Computed values

We ran SevenNet-0 (machine-learned potential) on a two-dimensional crystal of Hf2N2ClBr and found that its mean in-plane Young's modulus of the sheet is 95.92 N/m.
We ran PET-OMat-S (machine-learned potential) on a two-dimensional crystal of GaSe and found that its mean in-plane Young's modulus of the sheet is 58.92 N/m.
When a two-dimensional crystal of ordered W0.5Mo0.5S2 is calculated with PBE, the mean in-plane Young's modulus of the sheet is 130.6 N/m.
When a sheet of HfSeTe is calculated with PBE, the mean in-plane Young's modulus of the sheet is 53.25 N/m.
When a two-dimensional crystal of BAs is calculated with GFN1-xTB (tight binding), the mean in-plane Young's modulus of the sheet is 121.0 N/m.
When a sheet of CaH2O2 is calculated with PBE, the mean in-plane Young's modulus of the sheet is 42.26 N/m.
We ran PBE on a two-dimensional crystal of MoTe2 and found that its mean in-plane Young's modulus of the sheet is 78.61 N/m.
We ran r2SCAN on a two-dimensional crystal of ZrS2 and found that its mean in-plane Young's modulus of the sheet is 79.05 N/m.